DFT results

crystal; symmetry; case; method; ¹⁷O isotropic hyperfine coupling constant [MHz]; electron–nuclear dipolar coupling constant T for ¹⁷O (A∥ = A_iso + 2T) [MHz]; C_Q(¹⁷O) [MHz]; Voronoi spin population of the atom [electrons]
β-Ga2O3; C2/m; Al on Ga's site next to Mg on Ga's site, charge 0, spin 1/2, on the Ga site with 6 O at a mean 2.00 Å and the Ga site with 6 O at a mean 2.00 Å, about C1 symmetry, nucleus: O with 1 Ga at 1.93 Å, 1 Al at 2.00 Å and 1 Mg at 2.17 Å, with the most spin; DD-PBE0 on HSE06 geometries; -53.9; -129; -14.1; 0.869